{"formula": "zinc-blende boron arsenide", "case": "uniaxial strain ∥ [111]: +2.4%", "xc": "LDA", "calculated minimum direct band gap [eV]": 2.847, "measured": "unstrained BAs (F-43m): smallest direct gap 4.12 eV (298 K, ellipsometry)"}